r²SCAN+SOC gives a (001)-oriented surface of orthorhombic PtTiSi (Pnma) (slab thickness = 7.3 Å) (remark: doubtful: it includes the strain energy of another functional's geometry) a surface energy γ of 2.4 J/m2.
GGA-PBE predicts that a (001)-oriented surface of B31 MnP (slab thickness = 5.8 Å) has a surface energy γ of 2.0 J/m2.
revPBE gives the (110) surface of WMoN (Imma) (7.4 Å film) (remark: doubtful: it includes the strain energy of another functional's geometry) a surface energy γ of 2.5 J/m2.
r²SCAN gives a (100)-oriented surface of orthorhombic Ir$_2$MoZrSi$_2$ (Pmn2$_1$) (slab thickness = 3.8 Å) a surface energy γ of 2.5 J/m2.
vdW-DF predicts that a (100)-oriented surface of tetragonal InNi$_2$La$_2$ (P4/mbm) (slab thickness = 11.3 Å) (remark: doubtful: it includes the strain energy of another functional's geometry) has a surface energy γ of 1.2 J/m2.
rSCAN predicts that the (100) surface of InGa2As3 (Imm2) (8.1 Å film) (remark: doubtful: it includes the strain energy of another functional's geometry) has a surface energy γ of 0.6 J/m2.
PW91 predicts that a (11$\bar{2}$0)-oriented surface of trigonal ZnCdSSe (P3m1) (slab thickness = 4.1 Å) (remark: doubtful: it includes the strain energy of another functional's geometry) has a surface energy γ of 0.3 J/m2.
GGA-PBE gives a (001)-oriented surface of tetragonal ZrGeO$_4$ (I4$_1$/a) (slab thickness = 5.3 Å) a surface energy γ of 0.9 J/m2.
MACE-MPA-0 (machine-learned potential) gives a (11$\bar{2}$0)-oriented surface of NiAs-type ZrTe (P6$_3$/mmc) (slab thickness = 5.5 Å) a surface energy γ of 0.8 J/m2.
GGA-PBE gives a (111)-oriented surface of fluorite-type CoSi$_2$ (slab thickness = 12.4 Å) a surface energy γ of 1.5 J/m2.
PET-OMat-S (machine-learned potential) gives a (100)-oriented surface of orthorhombic TaWSi$_4$ (Cmmm) (slab thickness = 9.2 Å) a surface energy γ of 2.0 J/m2.
GGA-PBEsol predicts that the (001) surface of rutile VO2 (P42/mnm) (4.2 Å film) has a surface energy γ of 1.6 J/m2.
LDA predicts that a (10$\bar{1}$0)-oriented surface of trigonal Sn$_2$AuLi (P$\bar{3}$m1) (slab thickness = 11.2 Å) has a surface energy γ of 0.8 J/m2.
LDA predicts that the (11-20) surface of GaAlN2 (P3m1) (7.8 Å film) has a surface energy γ of 2.3 J/m2.
r²SCAN predicts that a (100)-oriented surface of monoclinic CoIrSi$_2$ (P2$_1$) (slab thickness = 13.7 Å) (remark: doubtful: it includes the strain energy of another functional's geometry) has a surface energy γ of 2.3 J/m2.
GGA-PBEsol gives a (100)-oriented surface of orthorhombic PdCoAs (Pnma) (slab thickness = 13.0 Å) (remark: doubtful: it includes the strain energy of another functional's geometry) a surface energy γ of 1.7 J/m2.
LDA gives a (001)-oriented surface of FeB-type TiSi (slab thickness = 12.3 Å) a surface energy γ of 2.9 J/m2.
SCAN predicts that a (010)-oriented surface of orthorhombic Al$_2$InAs$_3$ (Imm2) (slab thickness = 18.7 Å) (remark: doubtful: it includes the strain energy of another functional's geometry) has a surface energy γ of 0.8 J/m2.
GGA-PBEsol predicts that a (001)-oriented surface of monoclinic Al$_4$Ni$_3$ (C2/m) (slab thickness = 4.6 Å) (remark: doubtful: it includes the strain energy of another functional's geometry) has a surface energy γ of 1.6 J/m2.
r²SCAN gives the (100) surface of C54 TiGe2 (Fddd) (3.7 Å film) a surface energy γ of 1.4 J/m2.
GGA-PBEsol gives a (010)-oriented surface of monoclinic Pd$_2$GeSi (P2$_1$/m) (slab thickness = 7.0 Å) a surface energy γ of 1.5 J/m2.
LDA predicts that a (100)-oriented surface of TlSe-type InTe (slab thickness = 8.6 Å) (remark: doubtful: it includes the strain energy of another functional's geometry) has a surface energy γ of 0.2 J/m2.
PW91 gives a (11$\bar{2}$0)-oriented surface of trigonal Al$_2$InSb$_3$ (P3m1) (slab thickness = 4.4 Å) (remark: doubtful: it includes the strain energy of another functional's geometry) a surface energy γ of 0.4 J/m2.
PET-OMat-S (machine-learned potential) predicts that the (001) surface of CoAl (C2/m) (15.5 Å film) has a surface energy γ of 1.9 J/m2.